r2SCAN+D3(BJ) run on Hf2SnS4Se2 (Cm, No. 8), nanosheet, 1 layer finished: cleavage energy = 0.29 J/m²
HSE03 run on Cs2Rh2NiS4 (cesium rhodium nickel sulfide) (Fmmm, No. 69), (110) surface, 7.6 Å film (remark: doubtful: this k-mesh is coarse for a metal) finished: work function = 3.71 eV
r2SCAN meta-GGA run on L12 MnPt3 (Pm-3m, No. 221), Pt-site Zn (Zn_{Pt}), 1 in 24 finished: lattice constant a = 3.904 Å, mean distance from the doped site to its 12 nearest neighbours = 2.742 Å, change in volume per atom = -0.274 %
DFT-LDA run on bcc elemental iron, substitutional Al atom (Al_{Fe}), 1 in 32 finished: density of states within about 0.4 eV of the Fermi level = 1.008 states/eV per atom, spin polarisation near the Fermi level = 25.81 %, net spin moment of the cell = 62.86 μB, largest spin moment on one atom = 2.079 μB
AM05 run on Y4SnBi2 (I-42d), neutral Y interstitial, 28-atom cell, from the pure elements (remark: doubtful: it includes the strain energy of another functional's geometry) finished: formation energy = 2.59 eV
r2SCAN meta-GGA run on Pt-Ni-Cu compound PtNiCu2 (I4/mmm, No. 139), Ni-site Pd (Pd_{Ni}), 1 in 8 finished: lattice constant a = 3.694 Å, lattice constant c = 7.281 Å, mean distance from the doped site to its 12 nearest neighbours = 2.638 Å, change in volume per atom = 1.471 %
r2SCAN-L run on Ti-Tc-Co-Sn compound TiTcCoSn (F-43m, No. 216) finished: theoretical band gap = 0.00 eV
AM05 run on In2Al5P3As4 (R3m, No. 160), P-site Si (Si_{P}) (next to 4 Al), 1 in 9 (remark: doubtful) finished: net spin moment of the cell = 0.971 μB